DFT results

With LAK on r2SCAN geometries, we obtain for an O atom (bonded to 4 In; 3.54 Å from the defect) at an O vacancy (charge 0; the missing O was bonded to 3 In; nearest metals In at 1.8 Å, In at 2.0 Å, In at 2.6 Å, In at 3.5 Å and In at 3.8 Å) in a-In₂O₃ (remark: such values missed their lab check; a learned potential made the glass; the structure isn't a minimum in HSE06) a nuclear quadrupole coupling constant C_Q of ¹⁷O of 2.34 MHz.

With r2SCAN ΔSCF on r2SCAN+rVV10 geometries, we obtain for an F atom (in a molecule with no bond to the surface; bonded to I; F-I 1.89 Å; one of 4 alike) of intact adsorbed IF5 on OH-terminated α-cristobalite SiO₂(101) bearing 4.9 single Si–OH groups per square nanometer (θ = 0.61 nm⁻²) (remark: not checked against measurements) a F 1s core-level shift vs. gas-phase IF₅ (F bonded to I, F–I bond length 1.89 Å) of -1.20 eV, an initial-state part of the F 1s shift (relative to F bonded to I in gaseous IF5, F-I 1.89 Å) of -0.35 eV and a final-state (screening) part of the F 1s shift (relative to F bonded to I in gaseous IF5, F-I 1.89 Å) of -0.85 eV.